Calculated properties

Within DFT (PBEsol), a (0001)-oriented surface of Pd3Ni in P63/mmc, No. 194 (8.8 Å thick film) is found to have a theoretical Eg of 0.00 eV.
Within r2SCAN meta-GGA, MnAl4 in I4/m, No. 87 (remark: doubtful) is found to have an atomic volume of 14.5 A^3/atom.